zinc blende GeSi (No. 216), point defect Zr(Si), ordered model, neutral, Zr relaxed off the site, 1e20 defects/cm³; PBEsol (partly with r2SCAN force constants) + T-matrix and Boltzmann transport (remark: the same calculation in r2SCAN missed its lab check; from a small supercell, whose images affect the defect strongly; the real, disordered material conducts heat much less well); mean phonon-defect scattering rate (0.5 THz) 0.079 ns⁻¹; mean phonon-defect scattering rate (1 THz) 1.6 ns⁻¹; mean phonon-defect scattering rate (1.5 THz) 14 ns⁻¹; mean phonon-defect scattering rate (2 THz) 190 ns⁻¹; mean phonon-defect scattering rate (3 THz) 110 ns⁻¹; mean phonon-defect scattering rate (4 THz) 100 ns⁻¹